First-principles data

r2SCAN+rVV10 run on Y+P co-substituted Hf0.5Zr0.5O2 with the tetragonal P42/nmc structure (cation-site fractions: 9.38% Y, 9.38% P), stress-free, one quasi-random Hf13Zr13Y3P3O64 cell (remark: the tetragonal cell is distorted, and is tetragonal only on average) finished: mean net Bader charge of Y = 2.27 e, mean net Bader charge of Hf = 2.73 e, mean net Bader charge of Zr = 2.69 e, mean net Bader charge of P = 3.87 e, mean net Bader charge of O = -1.39 e
r2SCAN+rVV10 run on charge-compensated Y-doped tetragonal HfO2 (P42/nmc) with Y on 12.5% of cation sites and vacancies on 3.12% of O sites, stress-free, one quasi-random Hf28Y4O62 cell (remark: the tetragonal cell is distorted, and is tetragonal only on average) finished: mean net Bader charge of Y = 2.27 e, mean net Bader charge of Hf = 2.73 e, mean net Bader charge of O = -1.38 e
r2SCAN+rVV10 run on charge-compensated Y-doped tetragonal Hf0.5Zr0.5O2 (P42/nmc) with Y on 6.25% of cation sites and vacancies on 1.56% of O sites, stress-free, one quasi-random Hf15Zr15Y2O63 cell finished: mean net Bader charge of Y = 2.26 e, mean net Bader charge of Hf = 2.73 e, mean net Bader charge of Zr = 2.70 e, mean net Bader charge of O = -1.37 e
r2SCAN+rVV10 run on tetragonal (P42/nmc) HfO2 with Y on 12.5% of the cation sites and compensating vacancies on 3.12% of the O sites, clamped to the polar phase's (111) plane at +2% biaxial strain, in its own lowest orientation, one quasi-random Hf28Y4O62 cell (remark: the tetragonal cell is distorted, and is tetragonal only on average) finished: mean net Bader charge of Y = 2.27 e, mean net Bader charge of Hf = 2.73 e, mean net Bader charge of O = -1.38 e